Computed values

We ran CCSD(T)//ωB97X-D3(BJ) on the gas-phase ion-pair formation e⁻ + Ta(NtBu)F → Ta(NtBu)⁺ + F⁻ + e⁻ (remark: not checked against measurements; a ground state's spin is unsure) and found that its E_th (thermochemical, 0 K) is 9.71 eV.
We ran CCSD(T)//ωB97X-D3(BJ) on the gas-phase dissociative ionization e⁻ + ZnCl2(SMe2) → ZnCl2⁺ + Me2S + 2 e⁻ (remark: not checked against measurements) and found that its E_th (thermochemical, 0 K) is 12.52 eV.